DFT results

compound & case & functional & remark & Δ_SOC(EF − EC) for the undoped host with rigid bands at the same electron concentration n [eV] \\
\hline
Ia-3 In2O3 with 9.5×10²⁰ Te atoms/cm³ occupying 3.12% of the In positions & periodic array of neutral dopants, site beside 6 O, at the undoped r2SCAN lattice, site symmetry 3 & r2SCAN & not checked against measurements; another form is close in energy, and other methods may prefer it & -0.001 \\
GaP (F-43m) with Si on 6.25% of the Ga sites (1.5×10²¹ cm⁻³) & periodic array of neutral dopants, at the undoped r2SCAN lattice & r2SCAN & not checked against measurements & 0.000 \\